Calculated properties

* calcite-type AlBO3 (R-3c): r²SCAN with independent particles and HSE06's gap V_d 92.9
* tetragonal Ga2TeSe2 (I4_1md): HSE06 calculated minimum vertical gap between the valence and conduction bands 2.66 eV
* rhombohedral Li6MgO4 (R-3m), temperature: 300, bands: hse06, carriers: holes, doping: 19: perturbation theory (r²SCAN) ε_∞ used in AMSET 2.8
* La2CoFeO6 (C2/m): r²SCAN+U electron density-of-states effective mass 1.18 m_0, minimum energy separation to the next conduction band for states near the CBM 0.08 eV, m*_e along the lightest axis 0.69 m_0, heaviest principal electron mass 1.89 m_0, splitting between the lowest and next conduction bands at the conduction band minimum 0.15 eV, m*_DOS,h 1.43 m_0
* monoclinic LiHf2N3 (C2/m): optB86b-vdW magnetic moment 0.0 μB/atom
* orthorhombic PbBi2Ta2O9 (Fmm2): r2SCAN formation energy -2.3 eV/atom
* orthorhombic PbIBr (Pnma): r²SCAN+rVV10 cell volume per atom 34 Å3/atom
* Li2PdSb (F-43m): r2SCAN ρ_ph(300 K) along the best-conducting direction (r2SCAN) 14.23 μΩ cm
* BaPd2Sb2 (P4/nmm): r²SCAN, from the optical spectrum plasma frequency of the conduction electrons 4.07 eV
* tetragonal Lu2ZrH2O4 (I4/mmm): r2SCAN ε(0) 27
* hexagonal Nb2Sb3S4F (P-6m2): vdW-DF-cx cell volume per atom 21 Å3/atom
* CsHfOF3 (Pmmm): r²SCAN+rVV10 (remark: without LO-TO splitting) ω_max(Γ) 550 cm⁻¹